At the r²SCAN level, the (100) surface of CaPd2Sn (Pna21) (11.2 Å film) shows a work function of 3.33 eV. At the r2SCAN+SOC level, tetragonal AgAuMgY (No. 139) shows a volume of 20.5 Å³ per atom. At the PBEsol level, a neutral O vacancy in Sc2ZrO (Cmmm) (36-atom cell) shows a density of states within about 0.4 eV of the Fermi level of 0.928 states/eV per atom. At the r2SCAN+rVV10 level, the (10-10) surface of ZrNi3Ge2 (P63/mmc) (10.3 Å film) (remark: doubtful: it includes the strain energy of another functional's geometry) shows a surface energy of 2.32 J/m². According to LDA, a two-dimensional structure of rhombohedral Br₆Cu₂Sn (No. 148) (N = 2 layers) has an electron affinity of 5.66 eV. At the HSE06 level, the (110) surface of Ti2VFe (P4/mmm) (4.1 Å film) (remark: doubtful: it includes the strain energy of another functional's geometry) shows a surface energy of 2.36 J/m². At the PBEsol level, Ta substituting for V in VMo2S4 (P-1) (1 in 4) shows a lattice constant a of 3.137 Å, a lattice constant b of 5.963 Å, a lattice constant c of 6.561 Å, a mean distance from the doped site to its 6 nearest neighbours of 2.447 Å and a change in volume per atom of 1.450 %. According to optB88-vdW, tetragonal InIrY₂ (No. 123) has a density of states within about 0.4 eV of the Fermi level of 0.584 states/eV per atom. According to TM, a Cᵢ⁰ center in trigonal CuGaMg₃Y₃Zn (No. 143) (calculated in a cell of 27 atoms) has a density of states within about 0.4 eV of the Fermi level of 0.715 states/eV per atom. According to vdW-DF3-opt1, trigonal C₃Mo₆N₅Nb₂ (No. 156) (remark: doubtful: it includes the strain energy of another functional's geometry) has an energy of formation of -0.60 eV per atom. At the MEAM (force field) level, tetragonal Ni₈W (No. 139) shows a shear modulus (Hill average) of 98.56 GPa, a Young's modulus (Hill average) of 259.1 GPa, an elastic constant C11 of 391.0 GPa, an elastic constant C12 of 116.6 GPa, an elastic constant C13 of 196.2 GPa and an elastic constant C33 of 296.0 GPa. According to r²SCAN, a neutral P vacancy (site 3 of 4) in Fe3CoP4 (Pm) (32-atom cell) has a density of states within about 0.4 eV of the Fermi level of 0.423 states/eV per atom, a spin polarisation near the Fermi level of -36.66 %, a net spin moment of the cell of 8.087 μB and a largest spin moment on one atom of 1.892 μB. According to r2SCAN+rVV10, a Ga_Pb center in orthorhombic Br₅Pb₂Rb (No. 69) (1-in-8 replacement) has a net spin moment of the cell of 1 μB and a largest spin moment on one atom of 0.331 μB. According to TPSS, SrCaMg4As2P2 (Cmmm) has a mean electron mass of 0.28 electron masses. At the PET-OMAD-S (machine-learned potential) level, hexagonal NSc₂(112̄0) (No. 186) (d_slab = 6.4 Å) (remark: doubtful: the cells may differ in a second way, such as a distortion that only some of them made, so their differences needn't come from the stated change) shows a surface energy of 1.57 J/m². According to rMS-RPBEl, a Ga_Nb center (site 1 of 3) in orthorhombic Nb₅Si₃ (No. 69) (1-in-20 replacement) (remark: doubtful: it includes the strain energy of another functional's geometry) has a substitution energy of 2.00 eV. At the r²SCAN level, monoclinic CdMg₄O₆Zn (No. 8) (remark: doubtful) shows a hole mass (harmonic mean over directions) of 2.380 m_e. At the WC level, cubic Mn₂SiW(110) (No. 225) (d_slab = 10.1 Å) shows a density of states within about 0.2 eV of the Fermi level of 0.745 states/eV per atom, a spin polarisation near the Fermi level of -24.34 % and a largest spin moment on one atom of 1.569 μB. At the SOGGA11 level, YGa3Cu4O8 (C2/m) (remark: doubtful: it includes the strain energy of another functional's geometry) shows an energy of mixing from YCuO2 and GaCuO2 in the P63/mmc structure of 82.69 meV/atom. According to mBJ, an As_S center (next to 2 Cd and 2 Zn) in orthorhombic ordered Cd₀.₂₅Zn₀.₇₅S₀.₅Se₀.₅ (No. 38) (dopant: As, 25%) (remark: doubtful) has a net spin moment of the cell of 1 μB. According to HSE06, a Ga_Al center in triclinic Al₂Cs₂O₉P₂ (No. 2) (1-in-4 replacement) has a computed widest gap near the Fermi level of 6.509 eV and a computed gap between filled and empty levels of 6.509 eV. According to PBEsol, orthorhombic DyGaPt(001) (No. 62) (d_slab = 3.8 Å) has a density of states within about 0.2 eV of the Fermi level of 2.877 states/eV per atom, a spin polarisation near the Fermi level of -82.41 % and a largest spin moment on one atom of 4.566 μB. According to PBEsol, an I_S center in a sheet of BiInS (1-in-12 replacement) has a substitution energy of 0.89 eV. At the r²SCAN level, orthorhombic Ag₄Zr (No. 71) shows a volume of 18.2 Å³ per atom. According to LDA, a two-dimensional structure of monoclinic Hf₂Te₆Ti (No. 12) (number of layers: 1) has a work function of 5.09 eV. According to PBEsol, a Se_Te center (site 3 of 3) in monoclinic HfS₂SnTe₂ (No. 8) (1-in-12 replacement) has a substitution energy of -0.66 eV. According to PET-OMat-S (machine-learned potential), an As_Se center (site 1 of 3) in monoclinic S₄Se₄Sn₃Ta (No. 6) (1-in-8 replacement) (remark: doubtful: it includes the strain energy of another functional's geometry) has a substitution energy of 0.92 eV. According to PBEsol, tetragonal CaCl₃Rb(100) (No. 140) (d_slab = 3.7 Å) has a surface energy of 0.28 J/m². According to r²SCAN, tetragonal Cr₈V(100) (No. 139) (d_slab = 8.5 Å) (remark: doubtful: a missing or small moment may come from starting with too little spin, or none) has a density of states within about 0.2 eV of the Fermi level of 0.937 states/eV per atom. According to HISS, rhombohedral Co₂Ga₄IrNi(112̄0) (No. 166) (d_slab = 8.2 Å) has a density of states within about 0.2 eV of the Fermi level of 0.239 states/eV per atom, a spin polarisation near the Fermi level of -3.55 % and a largest spin moment on one atom of 1.866 μB. At the vdW-DF2 level, Ba3FeRuZnO9 (P3m1) (remark: not the ground state) shows a computed band gap of 0.00 eV. At the r²SCAN level, a Mg_Pd⁰ center in tetragonal Mg₂PdSc₂ (No. 139) (calculated in a cell of 25 atoms) (remark: doubtful: the average over energy may be far from the value at the Fermi level itself, and can even change the other way) shows a density of states within about 0.4 eV of the Fermi level of 0.707 states/eV per atom.